- CdV2Br6, Ti(V) defect in a sheet, sublattice concentration 1/10: HSE06 electron affinity (EA) 3.0 eV
- NbZr4C5 (space group R-3m): r2SCAN lattice parameter along the a axis 3.295 Å, lattice parameter c 40.42 Å
- Cu2Al (space group P-3m1), (10-10) surface, 14.2 Å film: HISS theoretical bandgap 0.0 eV
- VNbAs2Te2 (space group C2/c): PBEsol magnetization M 0.2 μB/atom
- V2Ti2C3 (space group C2/m): HSE06 theoretical bandgap 0.0 eV
- ordered Sc0.5Al0.5N (space group P2/m), Si(Al) defect (site 1 of 3), sublattice concentration 1/8: r2SCAN lattice parameter along the a axis 5.309 Å, cell parameter along the b axis 3.020 Å, lattice parameter c 10.12 Å, average distance from the dopant site to its 6 nearest neighbors 2.063 Å, atomic volume change ΔΩ/Ω_0 0.906 %
- Sn2Ga3RhY3 (space group P-62m): HSE06 (remark: doubtful: it includes the strain energy of another functional's geometry) formation enthalpy -0.9 eV/atom
- Sn3HfS3Se5 (space group P3m1), Sb(S) defect (site 3 of 3), sublattice concentration 1/9: HSE06+D3(BJ) theoretical largest gap near E_F 0.265 eV, theoretical gap between the highest occupied and lowest unoccupied levels 0.000 eV